[DFT (r2SCAN)] tetragonal Zr-In-Al compound Zr3In2Al (P4/mmm), Zn_Al, sublattice concentration 1/4: average DOS within approximately ±0.4 eV of the Fermi level = 0.630 states/eV per atom
[hybrid DFT (HSE06)] trigonal C1 Hf1 Mo1 N1 (P31m): average DOS within approximately ±0.4 eV of the Fermi level = 0.329 states/eV per atom, G_VRH = 122.1 GPa, modulus of elasticity (Hill average) = 317.6 GPa, C11 = 402.6 GPa, C12 = 223.8 GPa, C13 = 146.7 GPa
[vdW-DF] cubic Pd-Al-Co compound Pd8Al15Co (F-43m): average DOS within approximately ±0.4 eV of the Fermi level = 0.474 states/eV per atom, near-EF spin polarization = -16.98 %, highest spin moment of any atom = 1.354 μ_B
[BEEF-vdW] orthorhombic Ba-Ca-Au compound BaCa2Au2 (Cmc2_1), neutral Ca_Ba, 30-atom supercell: average DOS within approximately ±0.4 eV of the Fermi level = 0.687 states/eV per atom
[DFT (PBEsol)] tetragonal Sr-Ca-Ga compound SrCa2Ga2 (P4/mbm), neutral V_Sr, 30-atom supercell (remark: doubtful): average DOS within approximately ±0.4 eV of the Fermi level = 0.770 states/eV per atom
[MS-B86bl] tetragonal Ca-Pd-Bi compound Ca2Pd9Bi (P4/mmm): average DOS within approximately ±0.4 eV of the Fermi level = 0.706 states/eV per atom
[r²SCAN+D3(BJ)] cubic Ti-Ga compound Ti3Ga (Pm-3n), neutral Ti_Ga, 32-atom supercell: average DOS within approximately ±0.4 eV of the Fermi level = 1.183 states/eV per atom
[WC] orthorhombic Nb-Sn compound Nb2Sn3 (Cmce): average DOS within approximately ±0.4 eV of the Fermi level = 0.578 states/eV per atom
[DFT-LDA] monoclinic C1 Ge4 Si3 (Cm): average DOS within approximately ±0.4 eV of the Fermi level = 0.083 states/eV per atom
[DFT (r2SCAN)] orthorhombic Au4 Ge3 Sb1 Sr2 (C222), La_Sr, sublattice concentration 1/6: average DOS within approximately ±0.4 eV of the Fermi level = 0.355 states/eV per atom
[r²SCAN+SOC] orthorhombic Ca-Mg-In compound CaMgIn (Pnma): average DOS within approximately ±0.4 eV of the Fermi level = 0.566 states/eV per atom
[r²SCAN-L] orthorhombic Cr-Pd-Pt compound Cr2Pd3Pt3 (Fmmm): average DOS within approximately ±0.4 eV of the Fermi level = 1.152 states/eV per atom, near-EF spin polarization = 46.59 %, highest spin moment of any atom = 2.915 μ_B